{"formula": "cubic GaN, doped with 10^16 cm⁻³ Mg, grown at 850 °C with anion share 0.8", "xc": "Our DFT code (r²SCAN)", "E_F at 300 K [eV]": 0.239, "acceptor binding energy [eV]": 0.127}
{"formula": "lithium-doped ZnO with a dopant concentration of 10^15 cm⁻³, annealed at 950 °C after growth at 950 °C, an anion share of 0.85 and a hydrogen partial pressure of 10^0 bar", "xc": "VASP (PBEsol with hybrid band edges)", "remark": "hydrogen from H2 or its compound with the anion, whichever gives it the lower chemical potential", "E_F at 300 K [eV]": 0.399, "log10 of the solubility limit in cm⁻³": 20.68, "dopant supersaturation [eV]": -1.26}
{"formula": "GaN with Zn impurities at 10^15 cm⁻³, grown at 1150 °C under conditions corresponding to 0.8 on a scale from anion-poor (0) to anion-rich (1)", "xc": "Our DFT code (r²SCAN)", "E_F at 300 K [eV]": 0.303}
{"formula": "gallium-doped GeO₂ with a dopant concentration of 10^15.5 cm⁻³, annealed at 950 °C after growth at 950 °C, an anion share of 1 and a hydrogen partial pressure of 10^0 bar", "xc": "VASP (PBEsol)", "remark": "hydrogen from H2 or its compound with the anion, whichever gives it the lower chemical potential", "E_F at 300 K [eV]": 0.246, "log10 of the solubility limit in cm⁻³": 20.59, "dopant supersaturation [eV]": -1.89}